{"formula": "titanium disulfide", "sg": "P4_2/mnm, No. 136", "xc": "r²SCAN", "remark": "doubtful", "lowest optical phonon at the zone centre (negative if imaginary) [cm⁻¹]": 51.73}
{"formula": "Na2HgGeSe4", "sg": "I-42m", "xc": "r²SCAN", "volume [Å³ per atom]": 24.7}
{"formula": "KNa2CuO2", "sg": "I4/mmm, No. 139", "xc": "GGA-PBEsol", "volume [Å³ per atom]": 16.2}
{"formula": "chalcopyrite copper gallium telluride", "sg": "I-42d, No. 122", "case": "+2% uniaxial strain along [100]", "xc": "r²SCAN", "energy relative to the unstrained cell [meV/atom]": 1.695, "uniaxial stress, positive in tension [GPa]": 1.014}